Simulation summary

formula & case & theory & remark & log10 of the reactive uptake coefficient at 300 °C, excluding site blocking by the layer \\
\hline
reaction Mo(N(CH3)2)4* → Mo(CH3NCH2)(N(CH3)2)3* + H* on Mo(110) precovered with 9.1 NH per nm² & slab area 1.75 × 10⁻¹⁴ cm² per cell & harmonic transition-state theory on RPBE//rev-vdW-DF2 & the layer rearranges into a higher form than its reference, and a lower one may exist; may be too fast, as any rise to the separated fragments isn't counted & -40.9 \\